Simulation summary

HISS gives (V_N + H) near the interface of GaN(1-100) with overlying SiO2 (0.5 Å into the GaN from interface 1) (remark: one site in one model; the passivant doesn't stay bonded at the defect; includes a wider rearrangement of the stack; its depth differs with its charge; the same calculation in HSE06 missed its lab check) a transition level above valence band of GaN (+4/+2) of 1.22 eV.

HISS gives an interface-adjacent O interstitial in the Al2O3/GaN(0001) heterostructure (0.1 Å into the amorphous Al2O3 from interface 2, the N face, (000-1), of GaN against Al2O3, bonded to 3 Al at charge 0, bonded to 3 Al at charge -2) (remark: one site in one model; includes a wider rearrangement of the stack; the defect moves or rebonds away from this site; not converged with the cell's size; its depth differs with its charge; the same calculation in HSE06 missed its lab check) a transition level above valence band of GaN (0/-2) of 1.97 eV.

r2SCAN meta-GGA predicts that a near-interface V_Ga at Al2SiO5/GaN(0001) (0.8 Å into the GaN from interface 1, the Ga face, (0001), of GaN against Al2SiO5, at a site bonded to 3 N + 1 O) (remark: one site in one model; a metastable level in HSE06; a broken-symmetry spin state; the same calculation in HSE06 missed its lab check) has a transition level above valence band of GaN (+1/0) of 0.51 eV and a transition level above valence band of GaN (0/-1) of 0.72 eV.

HSE06 hybrid DFT predicts that a complex of one nitrogen vacancy and 2 hydrogen atoms near the interface of Si3N4 on the polar surfaces of GaN (6.0 Å into the GaN from interface 2, the N face, (000-1), of GaN against Si3N4) (remark: one site in one model; this method missed its lab check) has a transition level above valence band of GaN (+1/-1) of 3.17 eV.

r2SCAN meta-GGA gives V_Al near the interface of coherently strained Al0.5Ga0.5N on GaN(0001) (3.5 Å into the Al0.5Ga0.5N from interface 2, the N face, (000-1), of GaN against Al0.5Ga0.5N, at a site bonded to 4 N) (remark: one site in one model; the same calculation in HSE06 missed its lab check) a transition level above valence band of GaN (0/-1) of 0.79 eV, a transition level above valence band of GaN (-1/-2) of 1.22 eV and a transition level above valence band of GaN (-2/-3) of 1.60 eV.